{"formula": "Sr4HfTiNb2O12", "sg": "I4/mmm, #139", "xc": "DFT-r2SCAN", "remark": "doubtful: it includes the strain energy of another functional's geometry", "energy of mixing from Sr2TiNbO6 and Sr2HfNbO6 in the P4/mmm structure [meV/atom]": -0.297}